{"formula": "Ac3Ni4Rh2B6C3", "sg": "I4/mmm", "case": "(112) surface, no spin", "xc": "r2SCAN", "work function [eV]": 3.30}
{"formula": "monoclinic Au2SnWO6", "sg": "C2, monoclinic", "xc": "r2SCAN", "density [g/cm^3]": 8.21, "E_compound − E_competing phases [meV per atom]": 181, "cohesive energy [eV atom⁻¹]": 4.84}
{"formula": "trigonal SiBCP", "sg": "P3m1, trigonal", "xc": "r2SCAN", "shear modulus G [GPa]": 172, "elastic modulus (E) [GPa]": 397}
{"formula": "triclinic AgMg8Cd7Te16", "sg": "P1, triclinic", "xc": "r2SCAN", "density [g/cm^3]": 4.74, "E_compound − E_competing phases [meV per atom]": 27, "cohesive energy [eV atom⁻¹]": 2.64, "Fermi-level density of states [per eV per atom]": 0.30}
{"formula": "tetragonal Mg3ZnTe4", "sg": "I-42m, tetragonal", "case": "(1 1 0)-oriented surface, against: water", "xc": "HSE06, as a correction to r2SCAN+rVV10", "ionization energy (HSE06) [eV]": 6.19, "electron affinity (EA) from the HSE06 hybrid functional [eV]": 3.21}
{"formula": "orthorhombic Ti3NbN5", "sg": "Cmcm, orthorhombic", "xc": "r2SCAN", "net magnetization [Bohr magnetons per atom]": 0.00}
{"formula": "hexagonal CsK3", "sg": "P63/mmc, hexagonal", "case": "(11-20)-oriented surface", "xc": "r2SCAN", "work function [eV]": 2.10}
{"formula": "monoclinic Pd4AuIn", "sg": "C2/m, monoclinic", "xc": "r2SCAN", "volume per atom [Å³/atom]": 16.0}
{"formula": "Cs3ZnF5", "sg": "I4/mcm", "case": "(101) surface", "xc": "r2SCAN", "E_vac − E_VBM [eV]": 6.09}
{"formula": "Be2TeO5", "sg": "C2/c", "xc": "r2SCAN", "net magnetization [Bohr magnetons per atom]": 0.00}
{"formula": "Rb2Nb7O18", "sg": "P-3m1", "xc": "r2SCAN", "maximum local moment m_max [μ_B]": 0.17, "μ_0M_s [T]": 0.00, "magnitude of the spin polarization at the Fermi level [%]": 0.00, "E(lowest non-FM order) − E(FM) [meV per magnetic atom]": -8.5}
{"formula": "monoclinic Tl3InZr2O10", "sg": "P21/m, monoclinic", "xc": "r2SCAN", "volume per atom [Å³/atom]": 13.7}